Simulation summary

formula	space group	system	theory	remark	result
Pb2BiTaO6	P4/mmm	-	DFT (PBEsol)	-	density of states at the Fermi level 0.188 states/eV per atom
V2CO	R-3m	-1% biaxial strain in the (0001) plane	DFT (PBEsol)	-	density of states at the Fermi level 0.512 states/eV per atom; mean Fermi velocity 4.308 10⁵ m/s; energy relative to the unstrained cell 3.118 meV/atom; mean in-plane stress, positive in tension -5.264 GPa
trigonal Ni1 Sn2 Zn1	P3̄m1	-	optB86b-vdW	-	density of states at the Fermi level 0.401 states/eV per atom; mean Fermi velocity 8.735 10⁵ m/s
γ-TiCu	P4/nmm	-	DFT (LDA)	-	density of states at the Fermi level 0.618 states/eV per atom; mean Fermi velocity 3.966 10⁵ m/s
hexagonal Ag1 La1 O2	P6̄m2	-	DFT (LDA)	-	density of states at the Fermi level 0.096 states/eV per atom
rhombohedral Al1 Bi1 Fe2 O6	R3	-	r²SCAN+rVV10	-	density of states at the Fermi level 0.566 states/eV per atom; spin polarisation near the Fermi level -100 %; largest spin moment on one atom 3.906 μB
cubic Bi	Fm3̄m	-	RPBE	-	density of states at the Fermi level 0.723 states/eV per atom; mean Fermi velocity 12.26 10⁵ m/s
Sn2Ge3Pb3	Pm	-	DFT (LDA)	-	density of states at the Fermi level 0.151 states/eV per atom
trigonal Al1 Ga3 N2 P2	P3m1	biaxially strained by +1.6% in the (0001) plane	DFT (LDA)	-	density of states at the Fermi level 0.104 states/eV per atom
TaMoC2	R-3m	-	DFT (PBE)	-	density of states at the Fermi level 0.434 states/eV per atom; mean Fermi velocity 6.148 10⁵ m/s
monoclinic Au1 S2 Sb1	C2/m	4 GPa	PBE+D3(BJ)	doubtful	density of states at the Fermi level 0.314 states/eV per atom; mean Fermi velocity 7.037 10⁵ m/s
tetragonal Mo2 O6 Rb1 Y1	P4/mmm	-	DFT (r2SCAN)	-	density of states at the Fermi level 0.372 states/eV per atom
CsCl-type VMn	-	biaxially strained by -3% in the (001) plane	DFT (r2SCAN)	-	density of states at the Fermi level 0.260 states/eV per atom; mean Fermi velocity 6.078 10⁵ m/s; energy relative to the unstrained cell 40.91 meV/atom; mean in-plane stress, positive in tension -19.18 GPa
hexagonal MoP	-	-	DFT (PBEsol)	-	density of states at the Fermi level 0.378 states/eV per atom; mean Fermi velocity 6.359 10⁵ m/s
tetragonal Al2 N1 P1	P4̄m2	-	revPBE	-	density of states at the Fermi level 0.084 states/eV per atom
tetragonal Bi1 In2 Sb1	P4mm	3 GPa	optB86b-vdW	doubtful	density of states at the Fermi level 0.326 states/eV per atom; mean Fermi velocity 6.998 10⁵ m/s